compound & space group & functional & result \\
\hline
MgIn9Bi2 & P4/mmm & r2SCAN & crystallographic density Dx 7.53 g cm⁻³ \\
Ti4CrRh3 & P4/mmm, no. 123 & r2SCAN & magnetization M 0.06 μB per atom \\
CrPSe3 & P21/m & r2SCAN+rVV10 & electron effective mass at 6° from the a axis 0.63 m0; electron effective mass me* at 6° from the (001) normal 1.6 m0; b-axis electron effective mass 2.2 m0 \\
DyCuIn & P-62m, no. 189 & r2SCAN & In 5p orbital occupancy per atom 2.5; band center ε_5p − EF of occupied In states -2.49 eV \\